Calculated properties

HSE06 on r2SCAN+rVV10 geometries predicts that Mg-doped rocksalt ZnS with 16.7% of the cation sites substituted (0 GPa, Zn40Mg8S48 quasirandom supercell, single configuration) (remark: not checked against measurements) has a ΔEv relative to wurtzite (anion alignment) of 0.20 eV and a CBO with respect to the wurtzite phase (anion-aligned, positive if higher than in wurtzite) of -2.01 eV.

LAK on r2SCAN geometries gives a Zn atom (bonded to 3 O at 1.88 to 1.93 Å) in amorphous In-Ga-Zn oxide (In:Ga:Zn = 3:1:1) (defect-free, quenched sample 6) (remark: such values missed their lab check; a learned potential made the glass) an electric quadrupole interaction constant C_Q(⁶⁷Zn) of 51.9 MHz.

HSE gives a Zn_{Ga}-Mg_{Ga} pair in 3C-GaP (charge -1, spin 1/2, about Cs symmetry, nucleus: Mg with 4 P at 2.45 to 2.52 Å, part of the defect, 2.52 Å from the atom with the most spin) (remark: probably depends on the cell's size; the isotropic part lacks core polarization) an isotropic part of the ²⁵Mg hyperfine tensor of 2.15 MHz and an axial component b of the ²⁵Mg hyperfine tensor (A∥ = A_iso + 2b) of -1.34 MHz.

HSE predicts that a vanadium-for-Zr substitution in monoclinic ZrO2 [P21/c] (N↑ − N↓ equivalent to 1 μB at q = 0 and 2 μB at q = -1) (remark: the host also self-traps holes; such values missed their lab check) has a PL FWHM (0 K, hole capture, initial charge -1) of 0.47 eV.

harmonic transition-state theory on optB88-vdW//rev-vdW-DF2 predicts that the H-elimination step cyclo[C(CH3)CH(O)CHCCH]* → cyclo[C(CH3)CCCHCH(O)]* + H* on an Ir(100) slab (remark: the same calculation in rev-vdW-DF2 missed its lab check on barriers) has a log10 of the forward rate constant in s⁻¹ at 200 °C of 8.7, a log10 of the forward rate constant in s⁻¹ at 300 °C of 9.5, a log10 of the forward rate constant in s⁻¹ at 400 °C of 10.1 and a base-10 logarithm of the per-site reverse rate constant in s⁻¹ at 300 °C and unit coverages of 8.0.

r2SCAN+rVV10 predicts that the band of the O-H stretch of weakly hydrogen-bonded OH bonded to Si (the 2nd highest in wavenumber of 3 such; one mode per cell) at the reacting site after the step Zr-O-H* + HfCl4 → Zr-O-HfCl3* + HCl (earlier: ZrCl4 binds at O-H and loses Cl as HCl, then H2O replaces the grafted group's Cl with OH, releasing HCl (three times)) on α-cristobalite SiO2(101) with 4.9 single silanols per nm² (1.6 nm² cell) (remark: such values missed their lab check in r2SCAN+rVV10; the product may have lower forms; rough for a hydrogen-bonded group) has an anharmonicity-corrected wavenumber (Morse model) of 3491 cm^-1.

TASK on r2SCAN geometries gives Si-doped MgZnO2 (Pmc2₁) with 3.12% of the Mg sites replaced by Si (6.6×10²⁰ cm⁻³) (ordered alloy, neutral dopants in a periodic supercell, undoped r2SCAN lattice parameters, without SOC) (remark: the same calculation in HSE06 missed its lab check) a m*_opt (electrons) of 0.511 m0 and a ħω_p of 1.89 eV.

r2SCAN + T-matrix gives Cl_{C} in β-SiC (in the q = +3 charge state) (remark: not checked against measurements; the defect's scattering is probably a little low; a charged defect's resonance can depend on the cell's size) a lowest phonon scattering resonance frequency (sharp or broad) from phase-shift analysis of 7.1 THz.

PBE0-D3(BJ) on r2SCAN+rVV10 geometries predicts that the reaction Zn-O + CH3OH → Zn-OCH3 + H-O of one molecule with one Zn-O bond in amorphous phase of InGaZnO4 (a single bond of length 2.05 Å selected for low TS energy, target Zn bound to 4 O, departing O bound to 2 Ga plus 2 Zn at 99°, 113° and 126° from the bond) (remark: the same calculation in r2SCAN+rVV10 missed its lab check on reaction energies; a learned potential made the glass; other bonds change too; the search is unsure in glasses with a metal; the molecule falls apart with no barrier) has a net reaction energy E_rxn (reference: molecule in vacuum and empty glass matrix, negative values favorable) of 0.73 eV.

rev-vdW-DF2//r2SCAN+rVV10 predicts that MeOH adsorbed on fluorinated rutile GeO2(110), with 5.6 terminal F and 5.6 bridging F per nm² (molecular adsorption, coverage 0.93 nm⁻²) (remark: not checked against measurements; the gap nearly closes, so it's sensitive to the cell and method; depends on the slab's thickness) has an E_ads (negative for stable adsorption) of -0.39 eV.

DD-PBE0 on HSE06 geometries predicts that a Ta_{Hf}-Ga_{Hf} pair in ordered Hf0.5Zr0.5O2 [Pc] (polar orthorhombic phase, Hf and Zr in alternate (001) planes, charge +1, spin 1/2, about C1 symmetry, nucleus: Hf with 7 O at 2.03 to 2.37 Å, 2.37 Å from the atom with the most spin) (remark: a lower, rearranged state exists; the isotropic part lacks core polarization) has an isotropic component of the ¹⁷⁷Hf hyperfine tensor of -11.6 MHz and a dipolar ¹⁷⁷Hf hyperfine coupling constant T (A∥ = a_iso + 2T) of 0.35 MHz.

PBE0-D3(BJ) on r2SCAN+rVV10 geometries gives the reaction Hf-O + H2O → Hf-OH + H-O of one molecule with one Hf-O bond in amorphous phase of La2Hf2O7 (lowest-lying among such bonds considered) (remark: the same calculation in r2SCAN+rVV10 missed its lab check on reaction energies; a learned potential made the glass; the search is unsure in glasses with a metal; may be too high, as the bonds picked for it gave no value; the attacked bond doesn't fully break; the energy may include a settling of the glass) a net reaction energy E_rxn (reference: molecule in vacuum and empty glass matrix, negative values favorable) of -0.57 eV.

rev-vdW-DF2 predicts that solid Cr(C20H30Si) (C20H30Si has SMILES Cc1c(C)c(C)[c-]([Si](C)(C)[c-]2c(C)c(C)c(C)c2C)c1C) (P-1 molecular crystal with 4 formula units in the primitive unit cell) (remark: this method missed its lab check on differences between like compounds; this functional's sublimation energies depend on the pseudopotentials) has a vibrationless sublimation energy Δ_subE at 0 K of 128.9 kJ mol⁻¹, a molar enthalpy of sublimation at T = 298 K, taken as the electronic sublimation energy minus 2RT of 124.0 kJ mol⁻¹, a crystal dissociation energy into unrelaxed monomers of 133.5 kJ mol⁻¹ and a negative of the monomer deformation energy in the crystal (−E_def) of -4.5 kJ mol⁻¹.

r2SCAN+rVV10 predicts that a C atom (in C3H9Si; bonded to 3 H and Si; C-Si 1.87 Å; one of 2 alike) of reacted SiMe3Cl (split into C3H9Si (on O) and Cl (on Y)) on hydroxylated bixbyite Y2O3(111), with 3.1 bridging OH per nm² (coverage 0.52 per nm²) (remark: other products may be lower) has a shortest C–H bond of 1.09 Å, a maximum bond distance r_max(C–H) of 1.10 Å and a height above the topmost non-hydrogen atom of the adsorbate-free surface of 2.3 Å.

harmonic transition-state theory on optB88-vdW//rev-vdW-DF2 predicts that the SiH3Cl* → SiH2Cl* + H* elementary reaction on Si-terminated PtSi ((011) facet, axes b < a < c) with an Pt precoverage of 17.7 per nm² (simulation cell of 1.58 nm² in the surface plane) (remark: the same calculation in rev-vdW-DF2 missed its lab check on clean surfaces' barriers; an adsorbed state may be short-lived; it may split as it lands; the path may rise further; only an estimate, as no saddle converged; further bonds break past the saddle) has a log10 of the forward rate constant in s⁻¹ at 200 °C of 12.4, a log10 of the forward rate constant in s⁻¹ at 300 °C of 12.3 and a log10 of the forward rate constant in s⁻¹ at 400 °C of 12.3.

r²SCAN predicts that an O atom (bonded to 2 In and 2 Ga; 3.99 Å from the defect) at an O vacancy (charge +2; the missing O was bonded to 4 In; nearest metals In at 2.1 Å, In at 2.2 Å, In at 2.2 Å, In at 2.2 Å and Ga at 3.4 Å) in a-In-Ga-O (cation ratio In:Ga = 1:1) (remark: such values missed their lab check; a learned potential made the glass) has a ¹⁷O quadrupole coupling constant (C_Q) of -3.48 MHz and an asymmetry parameter η of the electric field gradient tensor of 0.55.